Computed values

Cu2HgAlS4 (space group I-42m) by r2SCAN+rVV10 => shear modulus 23 GPa, Young's modulus 62 GPa